Computed values

Task: estimate the AM05 result for ZnCdMg2O4 (I-42m, no. 121) (+2.4% equibiaxial strain in (001)).
Answer: energy relative to the unstrained cell 2.495 meV/atom and mean in-plane stress, positive in tension 1.328 GPa

Task: estimate the PET-OMat-S (machine-learned potential) result for Al5AgPd4 (P4/mmm, no. 123).
Answer: lowest optical phonon at the zone centre (negative if imaginary) 55.35 cm⁻¹

Q: What does r²SCAN give for Hg3CdTe4 (P-43m, no. 215)?
A: The volume is 35 Å³/atom.

Q: What does r²SCAN give for Ca5BaSi2O2 (Imm2, no. 44)?
A: The transverse speed of sound in a polycrystal is 3.269 km/s and the elastic Debye temperature is 382.0 K.

Task: estimate the GGA-PBEsol result for Sr4SSe3 (Pmmm, no. 47) (remark: doubtful).
Answer: mean electron mass 0.38 m_e

Q: What does HSE give for BaSrTa2O6 (P4/mmm) (+1.2% shear strain between [001] and [110])?
A: The theoretical band gap is 0.0 eV.

Q: What does GGA-PBEsol give for Ga3ZnSr2 (Pmm2, no. 25) (remark: doubtful: it relaxed to a cell whose proportions differ from the given one's by over 8%)?
A: The lowest optical phonon at the zone centre (negative if imaginary) is 76.95 cm⁻¹, the electron-phonon coupling constant λ is 0.486 and the electrons' mean free path at 300 K is 4.675 nm.

Task: estimate the HSE result for NbPtSi2 (P4/nmm).
Answer: elastic constant C33 285.4 GPa, elastic constant C44 106.1 GPa, Poisson's ratio (Hill average) 0.255, longitudinal speed of sound in a polycrystal 5.981 km/s, transverse speed of sound in a polycrystal 3.429 km/s and elastic Debye temperature 458.8 K

Task: estimate the Stillinger-Weber (force field) result for Zn2Cd3Te5 (R3m, no. 160) (uniaxial [11-20] strain of -1.5%) (remark: without LO-TO splitting).
Answer: top optical phonon 268 cm-1

Q: What does HSE give for VMnF6 (R-3, no. 148)?
A: The largest spin moment on one atom is 4.585 μB.

Q: What does LDA give for Al3NiCoRu (P4mm, no. 99) (+1% equibiaxial strain in (001))?
A: The volume is 12 Å³/atom.

Task: estimate the OFR2 result for AgLa2Mg (Fm-3m, no. 225).
Answer: volume 29 Å³/atom

Q: What does r²SCAN give for Sn4S2SeTe (C2/m, no. 12)?
A: The energy of formation is -0.4 eV/atom.

Q: What does r²SCAN give for CsRb2ReO4 (I-4) (remark: doubtful)?
A: The mean electron mass is 2.41 m_e.

Task: estimate the r²SCAN+SOC result for TiYN2 (R-3m, no. 166).
Answer: energy of formation -1.8 eV/atom

Q: What does r²SCAN+D3(BJ)-ATM give for Cu2HgO3 (R-3m)?
A: The volume is 11 Å³/atom.